C7H8AuBrN2 in P-1 by r2SCAN+rVV10 → stiffness coefficient c45 1.3 GPa, stiffness coefficient c46 -1.6 GPa, stiffness coefficient c56 1.4 GPa
Cr2MoSi6 in C222 by r²SCAN → stiffness coefficient c44 157 GPa, stiffness coefficient c55 164 GPa, stiffness coefficient c66 180 GPa
VN2F4 in P2/m by r2SCAN+U+rVV10 → stiffness coefficient c44 3.3 GPa, stiffness coefficient c55 1.6 GPa, stiffness coefficient c66 6.7 GPa, stiffness coefficient c15 0.1 GPa, stiffness coefficient c25 -0.2 GPa, stiffness coefficient c35 0.3 GPa
Au2MnZn in Fm-3m by r²SCAN → stiffness coefficient c11 134 GPa, stiffness coefficient c12 123 GPa, stiffness coefficient c44 58.2 GPa
BiIn2Se4 in I4/m by r2SCAN+rVV10 → stiffness coefficient c11 45.6 GPa, stiffness coefficient c12 3.9 GPa, stiffness coefficient c13 8.7 GPa, stiffness coefficient c33 73.7 GPa, stiffness coefficient c44 10.0 GPa, stiffness coefficient c66 14.2 GPa
B2CoFe in P21/m by r²SCAN → stiffness coefficient c44 191 GPa, stiffness coefficient c55 150 GPa, stiffness coefficient c66 204 GPa, stiffness coefficient c15 12.9 GPa, stiffness coefficient c25 5.2 GPa, stiffness coefficient c35 -1.7 GPa
SSe3Si2 in Cm by r2SCAN+rVV10 → stiffness coefficient c11 22.2 GPa, stiffness coefficient c12 5.0 GPa, stiffness coefficient c13 3.1 GPa, stiffness coefficient c22 108 GPa, stiffness coefficient c23 -0.6 GPa, stiffness coefficient c33 21.7 GPa
In2TeSe in P4mm by r2SCAN+rVV10 → stiffness coefficient c11 85.2 GPa, stiffness coefficient c12 48.3 GPa, stiffness coefficient c13 34.7 GPa, stiffness coefficient c33 35.8 GPa, stiffness coefficient c44 11.8 GPa, stiffness coefficient c66 28.9 GPa
Cr5Se8 in C2/m by r²SCAN → stiffness coefficient c11 78.2 GPa, stiffness coefficient c12 24.9 GPa, stiffness coefficient c13 24.4 GPa, stiffness coefficient c22 104 GPa, stiffness coefficient c23 26.2 GPa, stiffness coefficient c33 57.2 GPa
Al4ScSr in F-43m by r²SCAN → stiffness coefficient c11 129 GPa, stiffness coefficient c12 39.2 GPa, stiffness coefficient c44 45.4 GPa
BBi3O9Te in P63 by r²SCAN → stiffness coefficient c11 127 GPa, stiffness coefficient c12 37.5 GPa, stiffness coefficient c13 51.0 GPa, stiffness coefficient c33 99.7 GPa, stiffness coefficient c44 36.9 GPa
iron(II) sulfite in R-3 by r2SCAN+U → stiffness coefficient c11 119 GPa, stiffness coefficient c12 55.8 GPa, stiffness coefficient c13 57.8 GPa, stiffness coefficient c33 108 GPa, stiffness coefficient c44 35.4 GPa, stiffness coefficient c14 -11.1 GPa